Calculated properties

HSE06 predicts that the (10-10) surface of LaAg3Zn2 in P63/mmc (11.8 Å film) (remark: doubtful: it includes the strain energy of another functional's geometry) has an E_surf of 0.96 J m-2.

r2SCAN predicts that AuBi(110) surface in Fm-3m (film thickness 10.3 Å) has an E_surf of 0.62 J m-2.

HSE06 gives the (100) surface of arsenopyrite-type RhP2 in P21/c (15.8 Å film) (remark: doubtful: it includes the strain energy of another functional's geometry) an E_surf of 1.29 J m-2.

r2SCAN predicts that WNi3Zn2(101) surface in P4/mmm (film thickness 12.9 Å) has an E_surf of 2.38 J m-2.

r2SCAN predicts that Ga6P2As3Sb(010) surface in Cm (film thickness 12.0 Å) has an E_surf of 0.65 J m-2.

TM predicts that TiPdAu2(001) surface in Pmmn (film thickness 9.9 Å) (remark: doubtful: it includes the strain energy of another functional's geometry) has an E_surf of 1.75 J m-2.

BLYP predicts that Fe3Co2Pt4(001) surface in C2/m (film thickness 15.0 Å) (remark: doubtful: it includes the strain energy of another functional's geometry) has an E_surf of 1.57 J m-2.

LDA gives the (11-20) surface of Ag6InAl in R-3 (11.5 Å film) (remark: doubtful: it includes the strain energy of another functional's geometry) an E_surf of 1.04 J m-2.

HSE12s+SOC predicts that BaMgAuZn(11-20) surface in R3m (film thickness 7.0 Å) (remark: doubtful: it includes the strain energy of another functional's geometry) has an E_surf of 0.65 J m-2.

PET-OMAD-S (machine-learned potential) predicts that ordered In0.6Ga0.4P(100) surface in I-4m2 (film thickness 4.0 Å) has an E_surf of 0.63 J m-2.

PET-OMat-S (machine-learned potential) gives Mn2TiS4(010) surface in Cm (film thickness 8.0 Å) an E_surf of 0.55 J m-2.

HSE06 predicts that CoPtNi3Al3(110) surface in P4mm (film thickness 10.0 Å) (remark: doubtful: it includes the strain energy of another functional's geometry) has an E_surf of 1.96 J m-2.

HSE06 predicts that the (110) surface of Heusler ScCu2Ga in Fm-3m (8.6 Å film) (remark: doubtful: it includes the strain energy of another functional's geometry) has an E_surf of 1.52 J m-2.

vdW-DF3-opt2 gives In2Au2Sn(0001) surface in P-3m1 (film thickness 12.8 Å) (remark: doubtful: it includes the strain energy of another functional's geometry) an E_surf of 0.43 J m-2.

PBEsol gives Hf2TiGa2(100) surface in P4/mbm (film thickness 6.9 Å) an E_surf of 2.37 J m-2.

PBEsol predicts that the (001) surface of BaPtAl2 in Cmcm (11.0 Å film) has an E_surf of 1.07 J m-2.

Tersoff (force field) predicts that Si2C(100) surface in I-4m2 (film thickness 4.9 Å) has an E_surf of 1.73 J m-2.

r2SCAN gives ZrV2Ru3(110) surface in P4/mmm (film thickness 6.3 Å) an E_surf of 2.53 J m-2.

PBEsol predicts that LaZnAl(001) surface in Pnma (film thickness 11.2 Å) has an E_surf of 1.44 J m-2.

MACE-MPA-0 (machine-learned potential) predicts that Sr2NiGe(11-20) surface in R3m (film thickness 4.2 Å) has an E_surf of 0.56 J m-2.

r2SCAN gives MgSc5Se6(010) surface in C2/m (film thickness 17.2 Å) an E_surf of 0.90 J m-2.

HSE06 predicts that K2LiScCl6(100) surface in I4/m (film thickness 13.8 Å) has an E_surf of 0.25 J m-2.

HISS predicts that the (101) surface of Zr2TiZn3 in P4/mmm (12.2 Å film) (remark: doubtful: it includes the strain energy of another functional's geometry) has an E_surf of 2.14 J m-2.

BLYP gives YTi2Al4(100) surface in I4/mmm (film thickness 10.3 Å) (remark: doubtful: it includes the strain energy of another functional's geometry) an E_surf of 1.14 J m-2.

HISS predicts that Fe7Si(100) surface in I4/mmm (film thickness 7.9 Å) (remark: doubtful: it includes the strain energy of another functional's geometry) has an E_surf of 1.86 J m-2.

PBEsol predicts that MgLaPd(10-10) surface in P-62m (film thickness 13.2 Å) has an E_surf of 1.09 J m-2.

BEEF-vdW predicts that the (110) surface of IrRhAl2 in Fm-3m (10.5 Å film) (remark: doubtful: it includes the strain energy of another functional's geometry) has an E_surf of 1.88 J m-2.

HSE06 gives the (100) surface of BaFeCoP2 in I-4m2 (3.7 Å film) (remark: doubtful: it includes the strain energy of another functional's geometry) an E_surf of 0.70 J m-2.

vdW-DF2 gives the (10-10) surface of wurtzite CdSe in P63mc (14.9 Å film) (remark: doubtful: it includes the strain energy of another functional's geometry) an E_surf of 0.33 J m-2.

r2SCAN+rVV10 predicts that FeBi2F8(100) surface in C2/m (film thickness 9.3 Å) has an E_surf of 0.99 J m-2.

HSE06 predicts that ordered K0.5Na0.5C(010) surface in Pnma (film thickness 8.2 Å) has an E_surf of 0.44 J m-2.

PBEsol predicts that the (100) surface of Mg2Rh2Si in P4/mbm (9.1 Å film) has an E_surf of 1.99 J m-2.